Relaxed structures from a DFT study of an O vacancy near the interface of orthorhombic Hf0.5Zr0.5O2(100) on amorphous Al2O3

They can include metastable forms and reference structures, such as a clean host or a free molecule. Learned potentials proposed many of the starting structures, and made any amorphous part.

A periodic cell (Al108Hf50O361Zr50, charge +1, net moment 1 μB), relaxed in HSE06:
569
Lattice="11.3553 11.343 0 -11.2586 11.343 0 0 0 24.4208" pbc="T T T"
O 7.163 15.304 0.044
O -7.689 8.176 0.116
O 3.621 8.175 0.123
O -3.777 8.681 0.108
O 7.535 8.685 0.124
O -6.824 10.784 0.096
O 4.484 10.784 0.099
O -5.048 12.94 0.101
O 6.257 12.94 0.094
O -4.145 15.305 0.059
O 1.385 3.395 0.17
O -2.678 6.108 0.169
O 1.429 14.737 0.169
O 4.753 15.837 0.233
O -2.627 17.453 0.187
O -6.548 15.846 0.256
O -1.234 10.076 0.389
O 10.077 10.078 0.392
O -0.17 6.46 0.518
O -9.497 10.991 0.521
O 1.809 10.991 0.522
O -2.272 13.535 0.499
O 9.042 13.533 0.499
O -0.118 17.806 0.521
Zr -4.89 11.104 0.936
Zr 6.418 11.109 0.939
Zr -2.438 4.25 1.143
Zr 4.143 6.391 1.066
Zr -9.343 12.983 1.129
Zr 1.961 12.983 1.13
Zr -2.387 15.594 1.149
Zr 4.197 17.728 1.051
Zr -0.21 8.317 1.218
Zr -0.152 19.662 1.226
Hf 1.075 5.066 1.414
Hf 1.129 16.411 1.414
Hf -3.752 7.215 1.501
Hf -8.057 9.734 1.458
Hf 3.25 9.738 1.461
Hf -1.388 11.963 1.549
Hf 9.926 11.968 1.546
Hf -5.716 14.38 1.472
Hf 5.59 14.386 1.462
Hf -3.703 18.566 1.521
O -7.479 13.184 1.813
O 3.826 13.172 1.809
O -3.152 10.966 1.965
O 8.162 10.967 1.969
O -0.661 4.059 2.084
O 1.534 8.614 2.066
O -0.613 15.413 2.091
O 1.589 19.955 2.074
O -5.38 6.193 2.238
O 5.899 6.267 2.32
O -1.856 7.929 2.418
O -1.802 19.272 2.428
O 0.419 1.152 2.488
O 2.792 5.651 2.524
O -6.217 10.223 2.464
O 5.091 10.218 2.466
O 0.464 12.495 2.49
O 2.847 16.995 2.521
O -3.955 14.772 2.574
O 7.354 14.763 2.56
O -7.447 8.011 2.736
O 3.853 8.009 2.747
O -5.203 12.572 2.715
O 6.104 12.566 2.706
O 1.624 3.408 2.791
O -2.941 5.673 2.797
O 1.673 14.754 2.789
O -2.902 17.023 2.81
O -0.753 10.3 2.873
O -0.693 21.643 2.87
O 0.38 6.416 3.099
O -4.202 8.554 3.101
O 7.114 8.574 3.112
O -8.653 10.96 3.114
O 2.65 10.953 3.117
O 0.437 17.763 3.1
O -1.861 13.128 3.211
O 9.449 13.126 3.212
O -6.372 15.325 3.217
O 4.929 15.301 3.214
Zr -2.51 9.659 3.705
Zr 8.803 9.682 3.696
Zr -6.907 11.978 3.726
Zr 4.396 11.986 3.718
Zr -0.163 2.898 3.778
Zr 2.094 7.449 3.766
Zr -0.11 14.242 3.777
Zr 2.172 18.778 3.784
Zr -4.717 5.135 3.858
Zr -4.662 16.479 3.872
Hf 3.074 4.077 4.107
Hf -1.425 6.372 4.073
Hf -5.972 8.653 4.086
Hf 5.341 8.654 4.091
Hf -10.495 10.909 4.097
Hf 0.802 10.905 4.097
Hf -3.695 13.189 4.079
Hf 7.61 13.195 4.073
Hf 3.123 15.435 4.113
Hf -1.356 17.712 4.067
O -3.563 11.127 4.637
O 7.746 11.135 4.638
O -8.053 13.377 4.637
O 3.238 13.374 4.63
O -1.279 4.348 4.68
O -5.847 6.623 4.71
O 0.951 8.872 4.65
O -1.243 15.692 4.673
O 1.02 20.216 4.653
O 5.553 6.639 4.878
O 0.163 1.292 5.125
O 2.439 5.839 5.124
O -2.077 8.106 5.088
O -6.602 10.396 5.117
O 4.705 10.388 5.113
O 0.206 12.632 5.125
O 2.47 17.178 5.124
O -2.03 19.457 5.089
O -4.314 14.885 5.192
O 6.991 14.885 5.184
O 1.332 3.556 5.417
O -3.203 5.834 5.38
O -7.737 8.129 5.385
O 3.546 8.13 5.352
O -0.918 10.373 5.446
O -5.437 12.645 5.385
O 5.859 12.646 5.371
O 1.362 14.899 5.414
O -3.156 17.181 5.403
O -0.861 21.72 5.443
O -0.163 6.581 5.808
O -4.664 8.87 5.798
O 6.653 8.889 5.798
O -9.196 11.102 5.83
O 2.105 11.098 5.828
O -2.399 13.39 5.829
O 8.9 13.382 5.827
O 4.401 15.649 5.84
O -6.891 15.669 5.839
O -0.117 17.934 5.804
Zr -2.566 4.087 6.412
Zr 4.125 6.374 6.367
Zr -0.293 8.634 6.402
Zr -4.786 10.903 6.393
Zr 6.518 10.914 6.388
Zr -9.302 13.131 6.412
Zr 2.005 13.137 6.402
Zr -2.512 15.427 6.411
Zr 4.283 17.712 6.409
Zr -0.21 19.992 6.4
Hf 0.93 5.133 6.735
Hf -3.539 7.424 6.714
Hf -8.032 9.704 6.744
Hf 3.264 9.706 6.732
Hf -1.271 11.96 6.724
Hf 10.029 11.961 6.726
Hf -5.759 14.225 6.748
Hf 5.541 14.221 6.745
Hf 1.015 16.5 6.728
Hf -3.4 18.827 6.659
O -0.735 3.993 7.319
O -5.224 6.272 7.26
O 1.553 8.584 7.295
O -2.985 10.84 7.324
O 8.319 10.82 7.318
O -7.473 13.092 7.316
O 3.83 13.068 7.307
O -0.702 15.388 7.33
O 1.598 19.952 7.311
O 0.456 1.114 7.73
O 2.707 5.652 7.706
O 0.511 12.464 7.728
O 2.782 17.021 7.71
O -1.699 19.3 7.746
O -1.776 7.957 7.76
O -6.248 10.215 7.795
O 5.056 10.2 7.793
O -3.985 14.759 7.774
O 7.31 14.758 7.76
O -2.855 5.676 7.99
O 3.935 7.917 7.95
O -7.401 7.963 8.007
O -0.649 10.203 8.034
O -5.113 12.506 8.049
O 6.191 12.497 8.039
O -2.936 17.095 7.977
O -0.611 21.551 8.041
O 1.599 3.385 8.068
O 1.652 14.746 8.055
O 7.178 8.483 8.401
O 0.385 6.304 8.458
O -4.127 8.526 8.451
O -8.606 10.829 8.495
O 2.701 10.803 8.492
O -1.84 13.116 8.481
O 9.456 13.115 8.482
O 4.953 15.332 8.488
O -6.35 15.363 8.474
O 0.435 17.654 8.452
Zr -4.675 5.159 9.015
Zr 2.13 7.381 9
Zr 2.184 18.726 9.016
Zr -0.202 2.855 9.061
Zr -2.446 9.706 9.082
Zr 8.851 9.712 9.089
Zr -6.859 11.923 9.057
Zr 4.443 11.923 9.051
Zr -0.14 14.205 9.055
Zr -4.615 16.437 9.08
Hf -10.47 10.811 9.299
Hf 0.838 10.812 9.302
Hf -1.376 17.72 9.345
Hf 3.101 3.993 9.364
Hf -1.42 6.387 9.36
Hf -5.908 8.574 9.409
Hf 5.411 8.58 9.376
Hf -3.629 13.166 9.428
Hf 7.659 13.195 9.421
Hf 3.155 15.344 9.37
O 5.417 6.534 9.734
O -5.917 6.536 9.833
O 0.958 8.805 9.922
O 3.255 13.31 9.943
O 1.005 20.155 9.928
O -1.22 4.367 10.009
O -3.574 11.161 9.985
O 7.728 11.172 9.971
O -8.04 13.316 9.955
O -1.199 15.703 9.983
O 2.478 5.732 10.228
O 2.507 17.073 10.244
O 0.21 1.187 10.301
O 0.263 12.535 10.295
O 7.084 14.935 10.346
O -1.994 8.114 10.417
O -4.217 14.907 10.363
O -1.946 19.443 10.396
O -3.231 5.884 10.549
O -6.55 10.329 10.507
O 4.76 10.33 10.499
O 3.559 8.054 10.631
O -0.98 10.429 10.633
O 10.312 10.424 10.632
O -3.173 17.204 10.564
O 1.321 3.48 10.729
O -7.767 8.057 10.667
O -5.506 12.682 10.73
O 5.798 12.689 10.718
O 1.359 14.823 10.722
O -4.513 8.895 11.009
O 6.819 8.899 10.961
O -0.173 6.61 11.181
O -9.18 10.926 11.192
O 2.128 10.925 11.187
O -2.348 13.358 11.167
O 8.952 13.367 11.16
O -6.859 15.585 11.216
O 4.418 15.576 11.228
O -0.133 17.946 11.164
Zr -9.38 12.897 11.537
Zr 1.927 12.899 11.534
Zr 4.096 6.273 11.625
Zr 4.161 17.619 11.641
Zr -0.188 20.094 11.647
Zr -2.683 4.158 11.659
Zr -0.236 8.75 11.652
Zr -4.789 10.854 11.713
Zr 6.52 10.856 11.697
Zr -2.613 15.491 11.68
Hf 0.79 5.045 11.902
Hf 0.865 16.404 11.892
Hf -3.425 7.416 11.967
Hf -3.374 18.756 11.954
Hf -7.911 9.536 12.12
Hf 3.399 9.528 12.104
Hf -1.244 11.947 12.186
Hf 10.058 11.953 12.181
Hf -5.932 14.066 12.241
Hf 5.374 14.071 12.231
O -5.399 6.841 12.344
O 5.905 6.853 12.298
O -0.86 4.121 12.666
O 2.361 5.921 12.719
O -2.859 10.681 12.719
O 8.441 10.681 12.708
O -0.793 15.469 12.653
O 2.413 17.276 12.734
O 1.517 8.53 12.779
O -7.848 13.326 12.77
O 3.461 13.324 12.766
O 1.557 19.878 12.789
O 0.387 1.644 12.929
O 0.438 12.985 12.93
O -4.154 14.721 12.97
O 7.151 14.715 12.966
O -2.994 5.705 13.101
O -1.626 8.086 13.127
O -0.172 10.349 13.108
O -2.939 17.051 13.103
O -1.578 19.428 13.118
O -0.132 21.697 13.104
O -6.099 9.796 13.179
O 5.215 9.771 13.153
O 6.146 12.242 13.212
O -5.152 12.253 13.223
O -7.486 7.71 13.434
O 3.821 7.693 13.409
O -3.916 8.256 13.833
O 7.39 8.255 13.813
O -1.877 1.967 13.908
O 1.362 3.878 13.91
Al -5.676 7.798 13.897
Al 5.629 7.806 13.868
O -8.434 10.437 13.904
O 2.885 10.429 13.893
O -1.828 13.326 13.904
Al -0.285 14.327 13.949
O 1.417 15.222 13.912
Al -0.341 2.978 13.954
Al 2.115 7.155 14.043
Al -2.633 9.506 14.09
Al 8.673 9.506 14.078
O -6.849 15.142 14.14
O 4.459 15.144 14.14
Al 2.163 18.508 14.053
Al 2.883 2.907 14.198
Al 1.212 9.91 14.196
Al 2.936 14.248 14.195
Al 1.249 21.257 14.198
Al -3.339 14.07 14.373
Al 7.972 14.069 14.367
O 0.315 6.373 14.46
O 0.362 17.719 14.461
Al -1.124 7.359 14.738
Al -3.577 17.089 14.749
Al -1.078 18.702 14.733
Al -3.622 5.743 14.752
O -5.376 6.081 14.794
O 5.928 6.085 14.767
Al 6.45 11.67 14.843
Al -4.858 11.67 14.853
Al -7.094 9.944 15.017
Al 4.213 9.941 15.016
Al 4.476 5.179 15.198
Al 4.521 16.519 15.205
O 2.758 5.817 15.345
O 1.596 8.422 15.282
O -3.527 10.549 15.273
O 7.777 10.544 15.264
O 1.634 19.77 15.291
O -3.21 4.14 15.417
Al 0.965 4.968 15.405
O -1.266 9.056 15.397
O -3.166 15.488 15.418
Al 1.014 16.315 15.405
O 2.804 17.162 15.354
O -1.22 20.399 15.389
O -6.031 8.527 15.493
O 5.273 8.521 15.477
O -4.257 13.152 15.504
O 7.049 13.15 15.496
O -0.501 3.871 15.591
O -10.533 10.974 15.639
O 0.783 10.97 15.637
O -8.932 13.448 15.555
O 2.385 13.439 15.55
O -0.454 15.221 15.586
O -2.382 6.605 15.732
O -2.335 17.95 15.729
O -6.245 11.319 15.81
O 5.065 11.313 15.805
O -8.068 9.931 16.535
O 3.239 9.931 16.531
Al -9.606 12.243 16.515
Al 1.71 12.239 16.514
Al -0.29 9.966 16.588
Al -0.246 21.305 16.587
Al -1.936 3.987 16.662
Al -1.888 15.338 16.658
Al 2.208 8.635 16.95
O 4.447 4.903 16.951
Al 6.121 8.146 16.989
Al -5.184 8.15 17.002
Al -3.096 10.306 16.97
Al 8.207 10.303 16.961
O 4.49 16.241 16.956
Al 2.254 19.982 16.955
O 1.167 5.238 17.223
Al -3.928 13.337 17.199
Al 7.375 13.332 17.193
O 1.209 16.58 17.225
O -2.229 2.325 17.278
O -3.448 8.63 17.332
O 7.856 8.627 17.324
O -2.177 13.675 17.274
O -4.657 6.461 17.427
O -1.49 10.905 17.443
O 9.811 10.9 17.441
O -4.607 17.802 17.418
Al 2.921 5.662 17.486
Al -6.969 11 17.499
Al 4.341 10.995 17.496
Al 2.965 17.005 17.486
Al -2.75 6.881 17.676
Al -2.703 18.224 17.67
O 0.465 1.379 17.759
O 3.089 7.381 17.774
O 0.714 9.163 17.807
O -3.95 11.644 17.766
O 7.349 11.639 17.76
O 0.521 12.723 17.754
O 3.131 18.725 17.778
O 0.758 20.509 17.811
O -5.96 9.42 17.931
O 5.347 9.413 17.922
O -8.474 11.976 17.858
O 2.84 11.976 17.859
O -4.812 14.574 17.899
O 6.493 14.57 17.895
Al -5.32 16.209 17.916
Al 5.986 16.206 17.91
O -2.321 5.079 17.99
O -2.273 16.426 17.99
Al -1.145 12.549 18.198
Al 10.155 12.539 18.208
O -0.98 7.15 18.266
O -0.937 18.496 18.267
Al 0.213 5.852 18.599
Al 0.255 17.195 18.601
O -6.202 11.645 19.006
O 5.104 11.625 19.012
Al -9.622 12.423 19.179
Al 1.688 12.422 19.179
O 3.101 5.343 19.304
Al 0.042 8.337 19.309
O 3.144 16.685 19.305
Al 0.085 19.68 19.312
O 1.212 6.999 19.491
Al -4.374 11.45 19.477
Al 6.938 11.444 19.475
O 1.254 18.342 19.493
Al -6.316 9.218 19.615
Al 4.995 9.223 19.609
O -3.331 6.807 19.725
O -5.404 16.29 19.682
O 5.9 16.286 19.675
O -3.288 18.149 19.735
O -1.131 2.101 19.774
O 1.663 2.837 19.754
O -0.463 4.726 19.773
Al 3.053 7.246 19.765
O -8.092 9.199 19.844
O 3.217 9.2 19.841
O -1.083 13.44 19.771
O 1.709 14.178 19.754
O -0.419 16.07 19.777
Al 3.096 18.586 19.765
O -6.323 7.479 19.872
O 4.985 7.483 19.876
Al -2.272 5.136 19.958
O -10.786 11.183 19.989
O 0.523 11.182 19.986
O 8.801 11.507 20.042
Al -2.228 16.481 19.964
O -1.475 8.901 20.145
O -2.514 11.504 20.057
Al 3.085 15.219 20.248
O -1.432 20.243 20.15
O -3.197 3.698 20.319
Al 3.038 3.88 20.251
Al -5.006 6.461 20.347
O -6.822 14.18 20.338
O 4.484 14.174 20.328
O -3.147 15.041 20.323
Al 0.066 3.19 20.41
Al 6.297 6.464 20.363
O -4.909 10.018 20.365
O 6.408 10.011 20.366
Al -6.824 12.424 20.447
Al 4.485 12.418 20.447
O -4.468 12.978 20.371
O 6.84 12.974 20.364
Al 0.112 14.532 20.41
O -8.503 11.883 20.513
O 2.805 11.883 20.515
Al -4.996 14.726 20.479
Al 6.31 14.723 20.467
Al -2.678 13.31 20.645
Al 8.63 13.313 20.642
Al -1.07 10.593 20.667
Al 10.238 10.591 20.67
Al -9.257 10.237 20.752
Al 2.053 10.236 20.752
O 0.824 8.937 20.977
O 0.868 20.282 20.979
Al -2.405 7.697 21.145
Al -2.359 19.039 21.153
O -1.987 5.994 21.566
O -1.946 17.336 21.577
O 3.034 7.171 21.815
O 3.08 18.514 21.811
O 2.496 4.293 21.943
O 2.544 15.634 21.94
O -3.565 8.713 22.041
O -6.268 11.645 21.971
O 5.044 11.638 21.971
O 0.196 2.755 22.122
O -4.891 6.262 22.084
O 7.738 8.707 22.054
Al -4.999 10.301 22.114
Al 6.313 10.29 22.116
O 0.243 14.099 22.123
O -4.861 17.607 22.105
O -5.04 14.875 22.295
O 6.259 14.874 22.282
Al 0.266 8.115 22.413
O -8.528 10.093 22.423
O 2.783 10.092 22.424
O -1.021 10.56 22.42
O 10.283 10.561 22.422
O -2.536 13.411 22.416
O 8.767 13.409 22.413
Al 0.314 19.458 22.416
O 0.465 6.358 22.453
O 0.511 17.7 22.454
O -6.013 8.894 22.567
O 5.296 8.89 22.583
Al 2.17 17.244 22.648
Al 2.123 5.903 22.652
Al 3.591 8.55 22.811
Al -7.717 8.55 22.806
Al 1.771 2.976 22.917
O -1.443 7.984 22.909
Al 1.821 14.319 22.916
O -1.396 19.327 22.912
Al -4.715 7.784 23.116
Al 6.592 7.782 23.139
Al -7.629 11.482 23.108
Al 3.682 11.482 23.109
Al -1.249 6.002 23.292
Al -1.201 17.348 23.301
Al -1.135 2.47 23.426
Al -2.466 9.578 23.408
Al 8.843 9.579 23.416
O -3.892 10.865 23.4
O 7.417 10.863 23.403
O -8.54 12.944 23.395
O 2.767 12.942 23.394
Al -3.983 13.848 23.392
Al -1.085 13.815 23.427
Al 7.313 13.848 23.378
Al -5.204 16.329 23.424
Al 6.102 16.332 23.409
O -1.27 4.227 23.783
O 0.807 8.941 23.837
Al 0.235 10.678 23.823
O -1.223 15.572 23.789
O 0.855 20.283 23.84
Al 0.285 22.02 23.824
O -0.17 1.094 24.232
O -0.126 12.436 24.236
O -5.381 6.686 24.34
O 2.428 5.83 24.38
O 5.945 6.68 24.38
O 2.476 17.17 24.376
